{"compound": "orthorhombic BaCeO3(101)/cubic Si(100) interface", "method": "r2SCAN+rVV10", "shortest film–substrate distance [Å]": 1.66, "interface dipole potential step ΔV [eV]": -2.74}
{"compound": "cubic MgSe(100)/rhombohedral Bi2Te3(0001) interface", "method": "r2SCAN+rVV10", "W_sep [J m-2]": 0.316, "shortest film–substrate distance [Å]": 3.32, "interface dipole potential step ΔV [eV]": 0.0514}
{"compound": "cubic BAs(100)/cubic SiC2N4(100) interface, lattice match 2", "method": "r2SCAN+rVV10", "shortest film–substrate distance [Å]": 1.41, "interface dipole potential step ΔV [eV]": -1.42}
{"compound": "Pa-3 PdSb2(100) on Fm-3m TiC(100)", "method": "r2SCAN+rVV10", "W_sep [J m-2]": 0.990, "shortest film–substrate distance [Å]": 2.25, "ΔΦ (PdSb2 relative to TiC) [eV]": 0.0807}
{"compound": "fcc Pt(111)/CsCl-type NdZn(110) interface", "method": "r2SCAN+rVV10", "W_sep [J m-2]": 4.30, "shortest film–substrate distance [Å]": 2.49, "ΔΦ (Pt relative to NdZn) [eV]": 2.32}
{"compound": "cubic IrP3(100)/cubic Cu3TaS4(100)", "method": "r2SCAN+rVV10 with HSE06 band edges", "valence band offset ΔEv (positive if lower in Cu3TaS4) [eV]": 1.25, "conduction band offset ΔEc (positive if lower in Cu3TaS4) [eV]": -0.901}
{"compound": "Cu(111) on Al2O3(01−12) (corundum structure)", "observed": "Cu on Al2O3 (amorphous): Schottky barrier for electrons 3.6 eV (ALD film on (100) Si, not crystallized, internal photoemission)", "method": "r2SCAN+rVV10 with HSE06 band edges", "n-type Schottky barrier height [eV]": 4.11}
{"compound": "Al(001) on CaF2(111)", "method": "r2SCAN+rVV10 with HSE06 band edges", "n-type Schottky barrier height [eV]": 3.30}